Computed values

crystal & space group & functional & result \\
\hline
cubic perovskite potassium tantalate & - & r2SCAN+rVV10 & hole mass in the heaviest direction 1.995 mₑ; holes' distance to the next band at their edge 0.00 eV; complexity factor of the electrons 7.6 \\
RaPoO3 & R3c & r2SCAN & hole mass in the heaviest direction 0.68 mₑ; density-of-states mass of the holes 0.60 mₑ; holes' distance to the next band at their edge 1.60 eV; holes' least distance to the next band, among the states near their edge 1.49 eV \\
Ba2ThMn2Sb4 & C2/m, #12 & r2SCAN & hole mass in the heaviest direction 2.96 mₑ; holes' distance to the next band at their edge 0.83 eV; electrons' least distance to the next band, among the states near their edge 0.73 eV; holes' least distance to the next band, among the states near their edge 0.29 eV \\
corderoite (Hg3S2Cl2) & - & r2SCAN+rVV10 & hole mass in the heaviest direction 2.38 mₑ; holes' distance to the next band at their edge 0.08 eV; electrons' least distance to the next band, among the states near their edge 0.78 eV; holes' least distance to the next band, among the states near their edge 0.00 eV; mean mass of the heavier carrier 2.38 mₑ \\
Be2W2BN5 & R3m, #160 & r2SCAN & hole mass in the heaviest direction 0.77 mₑ; holes' distance to the next band at their edge 1.23 eV; electrons' least distance to the next band, among the states near their edge 0.08 eV; holes' least distance to the next band, among the states near their edge 0.77 eV \\
Mg4Sb2O9 & P-3c1, #165 & r2SCAN & hole mass in the heaviest direction 9.83 mₑ; holes' distance to the next band at their edge 0.20 eV; electrons' least distance to the next band, among the states near their edge 0.77 eV; holes' least distance to the next band, among the states near their edge 0.00 eV; distance from the electrons' edge to the other spin's 0.00 eV; distance from the holes' edge to the other spin's 0.00 eV \\
Sr3Mg5BeN6 & Cmc2_1, #36 & r2SCAN+rVV10 & hole mass in the heaviest direction 3.82 mₑ; holes' distance to the next band at their edge 0.14 eV; electrons' least distance to the next band, among the states near their edge 1.16 eV; holes' least distance to the next band, among the states near their edge 0.00 eV; distance from the electrons' edge to the other spin's 0.00 eV; distance from the holes' edge to the other spin's 0.00 eV \\
KAgO & Cmme, #67 & r2SCAN & hole mass in the heaviest direction 6.026 mₑ; least vertical distance from the holes' band to the next, near its edge 0.39 eV \\
BiSbSe2Br2 & P3m1, #156 & r2SCAN+rVV10 & hole mass in the heaviest direction 1.27 mₑ; density-of-states mass of the holes 3.42 mₑ; holes' distance to the next band at their edge 0.77 eV; holes' least distance to the next band, among the states near their edge 0.28 eV; mean hole mass within the layers 1.27 mₑ \\
KInTe2 & I4/mcm, #140 & r2SCAN+rVV10 & hole mass in the heaviest direction 1.23 mₑ; holes' distance to the next band at their edge 0.39 eV; electrons' least distance to the next band, among the states near their edge 1.93 eV; holes' least distance to the next band, among the states near their edge 0.09 eV \\
Ca3SnSe4 & Pm-3m, #221 & r2SCAN+rVV10 & hole mass in the heaviest direction 0.04 mₑ; holes' distance to the next band at their edge 2.75 eV; electrons' least distance to the next band, among the states near their edge 0.00 eV; holes' least distance to the next band, among the states near their edge 2.66 eV; greatest mass of either carrier in any direction 0.19 mₑ \\
Ba2GaSbO6 & Fm-3m & r2SCAN & hole mass in the heaviest direction 1.90 mₑ; holes' distance to the next band at their edge 0.00 eV; electrons' least distance to the next band, among the states near their edge 4.57 eV; holes' least distance to the next band, among the states near their edge 0.00 eV; distance from the electrons' edge to the other spin's 0.00 eV; distance from the holes' edge to the other spin's 0.00 eV \\